[DFT-r2SCAN] Zr3Au4Sn4 (#121): B/G ratio = 2.44, speed of sound (longitudinal) = 4.07 km/s, transverse acoustic velocity = 2.10 km/s, Debye sound velocity v_D = 2.35 km/s, Debye temperature = 241 K, minimum lattice contribution to the thermal conductivity = 0.55 W/m·K
[r2SCAN+U] SmCoO3 perovskite: B/G ratio = 1.97, speed of sound (longitudinal) = 6.57 km/s, transverse acoustic velocity = 3.62 km/s, Debye sound velocity v_D = 4.03 km/s, Debye temperature = 547 K, minimum lattice contribution to the thermal conductivity = 1.6 W/m·K
[DFT-r2SCAN] Ni2AlP (#14) (remark: metallic, and in good metals electrons carry most of the heat): B/G ratio = 2.12, speed of sound (longitudinal) = 6.66 km/s, transverse acoustic velocity = 3.58 km/s, Debye sound velocity v_D = 4.00 km/s, Debye temperature = 518 K, minimum lattice contribution to the thermal conductivity = 1.5 W/m·K
[DFT-r2SCAN] Mg4RhSn2 (#65) (remark: metallic, and in good metals electrons carry most of the heat): B/G ratio = 1.75, speed of sound (longitudinal) = 4.87 km/s, transverse acoustic velocity = 2.77 km/s, Debye sound velocity v_D = 3.08 km/s, Debye temperature = 333 K, minimum lattice contribution to the thermal conductivity = 0.76 W/m·K
[r2SCAN+U] CrP3O9 (#9): B/G ratio = 1.27, speed of sound (longitudinal) = 6.78 km/s, transverse acoustic velocity = 4.20 km/s, Debye sound velocity v_D = 4.64 km/s, Debye temperature = 600 K, minimum lattice contribution to the thermal conductivity = 1.6 W/m·K
[r2SCAN+rVV10] Ba2OI2 (#72): B/G ratio = 2.61, speed of sound (longitudinal) = 2.88 km/s, transverse acoustic velocity = 1.45 km/s, Debye sound velocity v_D = 1.62 km/s, Debye temperature = 147 K, minimum lattice contribution to the thermal conductivity = 0.30 W/m·K
[DFT-r2SCAN] CuCd2GaS4 (#8): B/G ratio = 2.85, speed of sound (longitudinal) = 4.52 km/s, transverse acoustic velocity = 2.21 km/s, Debye sound velocity v_D = 2.48 km/s, Debye temperature = 264 K, minimum lattice contribution to the thermal conductivity = 0.64 W/m·K
[DFT-r2SCAN] AlPO4 (#5): B/G ratio = 0.66, speed of sound (longitudinal) = 4.04 km/s, transverse acoustic velocity = 2.86 km/s, Debye sound velocity v_D = 3.10 km/s, Debye temperature = 365 K, minimum lattice contribution to the thermal conductivity = 0.85 W/m·K; vs experiment: AlPO4 (α-quartz type, P3121): longitudinal speed of sound 5.29 km/s (298 K, Hill average from single-crystal constants, ultrasonic pulse), transverse speed of sound 3.55 km/s (298 K, Hill average from single-crystal constants, ultrasonic pulse), Debye temperature 492.5 K (298 K, from elastic constants, ultrasonic pulse)
[DFT-r2SCAN] Ca2Zn (#139) (remark: metallic, and in good metals electrons carry most of the heat): B/G ratio = 1.46, speed of sound (longitudinal) = 4.37 km/s, transverse acoustic velocity = 2.62 km/s, Debye sound velocity v_D = 2.89 km/s, Debye temperature = 277 K, minimum lattice contribution to the thermal conductivity = 0.55 W/m·K
[DFT-r2SCAN] Mg5Se4S (#71): B/G ratio = 1.42, speed of sound (longitudinal) = 5.83 km/s, transverse acoustic velocity = 3.51 km/s, Debye sound velocity v_D = 3.88 km/s, Debye temperature = 427 K, minimum lattice contribution to the thermal conductivity = 0.97 W/m·K
[DFT-r2SCAN] NiRh3Zn4 (P4/mmm) (remark: metallic, and in good metals electrons carry most of the heat): B/G ratio = 2.34, speed of sound (longitudinal) = 5.41 km/s, transverse acoustic velocity = 2.82 km/s, Debye sound velocity v_D = 3.16 km/s, Debye temperature = 401 K, minimum lattice contribution to the thermal conductivity = 1.1 W/m·K
[DFT-r2SCAN] Sr5InSi2 (#140) (remark: metallic, and in good metals electrons carry most of the heat): B/G ratio = 1.53, speed of sound (longitudinal) = 3.96 km/s, transverse acoustic velocity = 2.34 km/s, Debye sound velocity v_D = 2.59 km/s, Debye temperature = 236 K, minimum lattice contribution to the thermal conductivity = 0.45 W/m·K
[DFT-r2SCAN] Ba5Ga2As (#140) (remark: metallic, and in good metals electrons carry most of the heat): B/G ratio = 1.85, speed of sound (longitudinal) = 2.93 km/s, transverse acoustic velocity = 1.64 km/s, Debye sound velocity v_D = 1.82 km/s, Debye temperature = 161 K, minimum lattice contribution to the thermal conductivity = 0.30 W/m·K
[DFT-r2SCAN] Hf3MoMn8 (#1) (remark: metallic, and in good metals electrons carry most of the heat): B/G ratio = 1.00, speed of sound (longitudinal) = 4.67 km/s, transverse acoustic velocity = 3.06 km/s, Debye sound velocity v_D = 3.35 km/s, Debye temperature = 403 K, minimum lattice contribution to the thermal conductivity = 0.98 W/m·K
[r2SCAN+rVV10] PtRh2Te6 (#162) (remark: metallic, and in good metals electrons carry most of the heat): B/G ratio = 2.12, speed of sound (longitudinal) = 3.32 km/s, transverse acoustic velocity = 1.78 km/s, Debye sound velocity v_D = 1.99 km/s, Debye temperature = 205 K, minimum lattice contribution to the thermal conductivity = 0.46 W/m·K
[DFT-r2SCAN] Li3Sr2NbN4 (#58): B/G ratio = 1.69, speed of sound (longitudinal) = 6.24 km/s, transverse acoustic velocity = 3.59 km/s, Debye sound velocity v_D = 3.98 km/s, Debye temperature = 497 K, minimum lattice contribution to the thermal conductivity = 1.3 W/m·K
[DFT-r2SCAN] MgSnP2O7 (P-1): B/G ratio = 1.56, speed of sound (longitudinal) = 5.33 km/s, transverse acoustic velocity = 3.13 km/s, Debye sound velocity v_D = 3.47 km/s, Debye temperature = 444 K, minimum lattice contribution to the thermal conductivity = 1.2 W/m·K
[DFT-r2SCAN] Zr6Pt2P (#189) (remark: metallic, and in good metals electrons carry most of the heat): B/G ratio = 5.39, speed of sound (longitudinal) = 4.48 km/s, transverse acoustic velocity = 1.73 km/s, Debye sound velocity v_D = 1.96 km/s, Debye temperature = 216 K, minimum lattice contribution to the thermal conductivity = 0.60 W/m·K
[DFT-r2SCAN] Y3ZnSi3 (#44) (remark: metallic, and in good metals electrons carry most of the heat): B/G ratio = 1.37, speed of sound (longitudinal) = 6.17 km/s, transverse acoustic velocity = 3.75 km/s, Debye sound velocity v_D = 4.14 km/s, Debye temperature = 447 K, minimum lattice contribution to the thermal conductivity = 1.0 W/m·K
[DFT-r2SCAN] Y2HfTaN4 (P2/m) (remark: metallic, and in good metals electrons carry most of the heat): B/G ratio = 1.47, speed of sound (longitudinal) = 6.78 km/s, transverse acoustic velocity = 4.05 km/s, Debye sound velocity v_D = 4.48 km/s, Debye temperature = 575 K, minimum lattice contribution to the thermal conductivity = 1.5 W/m·K
[DFT-r2SCAN] MgIr3Al2 (#123) (remark: metallic, and in good metals electrons carry most of the heat): B/G ratio = 1.66, speed of sound (longitudinal) = 5.39 km/s, transverse acoustic velocity = 3.12 km/s, Debye sound velocity v_D = 3.46 km/s, Debye temperature = 429 K, minimum lattice contribution to the thermal conductivity = 1.1 W/m·K
[DFT-r2SCAN] Cs2PdC2 (#164): B/G ratio = 2.57, speed of sound (longitudinal) = 3.28 km/s, transverse acoustic velocity = 1.66 km/s, Debye sound velocity v_D = 1.86 km/s, Debye temperature = 179 K, minimum lattice contribution to the thermal conductivity = 0.39 W/m·K
[r2SCAN+rVV10] Sr3Mn2Cu2Sb4 (#164): B/G ratio = 1.52, speed of sound (longitudinal) = 4.16 km/s, transverse acoustic velocity = 2.46 km/s, Debye sound velocity v_D = 2.72 km/s, Debye temperature = 272 K, minimum lattice contribution to the thermal conductivity = 0.57 W/m·K
[DFT-r2SCAN] Sc4Zn3Ge (#166) (remark: metallic, and in good metals electrons carry most of the heat): B/G ratio = 1.81, speed of sound (longitudinal) = 5.38 km/s, transverse acoustic velocity = 3.04 km/s, Debye sound velocity v_D = 3.38 km/s, Debye temperature = 381 K, minimum lattice contribution to the thermal conductivity = 0.91 W/m·K